Crystal  System  Theory  Remark  Result
β-ZrF4(100) with one added ZrF4 unit  reaction Zr* + 4 F* + 2 CO(g) → ZrF4(CO)2(g) at the added Zr atom (originally bonded to 6 F), 1.54 nm² cell  ωB97M-V//r²SCAN+rVV10  not checked against measurements  ΔE_rxn per atom removed (overall reaction) 1.50 eV
an O vacancy holding two H in amorphous InGaZnO4 of low density (4.75 g/cm³)  -  HSE06 (relaxed in HSE06)  a learned potential made the glass; not checked against measurements  standard deviation over sites of the lowest single-hop migration barrier for H moving between metal atoms, charge state 0 0.25 eV
clean GaSb(110)  etch step *Ga + *SbH2 + HF(g) → *Ga-F + SbH3(g) (HF turning SbH2 into SbH3; once the site has reacted with 2 HF), cell area 1.58 nm²  HSE06-D3(BJ)//r²SCAN+rVV10  not checked against measurements; a better way to the gas may need less; a higher saddle may lie on the way; the reference surface relaxed to a lower form  Ea,overall (largest rise from any state to a later one, incl. desorption) 2.14 eV
β-Si3N4(0001) at surface densities of 6.0 Cl nm⁻² and 6.0 NH nm⁻²  etch step (*N)2SiCl2 + HF(g) → (*N)SiCl2F + *NH (HF breaking the Si-N back bond; once the site has reacted with 1 HCl; the site also has a dative bond to *NH2), in-plane cell area of 1.50 nm²  r²SCAN+rVV10  includes the relief of any strain from the step before; other bonds change too  ΔZPE of reaction, from isolated reactants to product 0.11 eV